Simulation summary

CaY2O2 [I4/mmm], wavelength: 1550, thickness: 10; PBEsol; redness (a*) 15; CIELAB yellow-blue coordinate b* 55; CIELAB chroma 57; total solar absorptance of a smooth, flat surface 53 %; daylight transmittance at a film thickness of 10 nm 84 %; width of the photon-energy interval showing hyperbolic behaviour 0.05 eV
Sr4Nb3O10 [Pbca], wavelength: 633, thickness: 10; r²SCAN; redness (a*) 63; CIELAB yellow-blue coordinate b* 19; CIELAB chroma 66; total solar absorptance of a smooth, flat surface 43 %; daylight transmittance at a film thickness of 10 nm 95 %; width of the photon-energy interval showing hyperbolic behaviour 0.20 eV
Sc3Ti2N4 [P-3m1], wavelength: 500, thickness: 10; r²SCAN; redness (a*) 3; CIELAB yellow-blue coordinate b* 22; CIELAB chroma 22; total solar absorptance of a smooth, flat surface 46 %; daylight transmittance at a film thickness of 10 nm 46 %; width of the photon-energy interval showing hyperbolic behaviour 0.00 eV
sodium hafnium sulfide (NaHf<sub>3</sub>S<sub>6</sub>) [C2/m, monoclinic], wavelength: 633, thickness: 10; r2SCAN+rVV10; redness (a*) 1; CIELAB yellow-blue coordinate b* -18; CIELAB chroma 18; total solar absorptance of a smooth, flat surface 71 %; daylight transmittance at a film thickness of 10 nm 86 %; width of the photon-energy interval showing hyperbolic behaviour 0.78 eV
cubic BaFeO<sub>3</sub> [Pm-3m, cubic], wavelength: 633, thickness: 10; r2SCAN+U; redness (a*) 11; CIELAB yellow-blue coordinate b* -16; CIELAB chroma 19; total solar absorptance of a smooth, flat surface 64 %; daylight transmittance at a film thickness of 10 nm 59 %; width of the photon-energy interval showing hyperbolic behaviour 0.00 eV
potassium tin antimonide (K<sub>2</sub>SnSb) [Pbcm, orthorhombic], wavelength: 633, thickness: 10; r²SCAN; redness (a*) -2; CIELAB yellow-blue coordinate b* -1; CIELAB chroma 2; total solar absorptance of a smooth, flat surface 63 %; daylight transmittance at a film thickness of 10 nm 38 %; width of the photon-energy interval showing hyperbolic behaviour 0.66 eV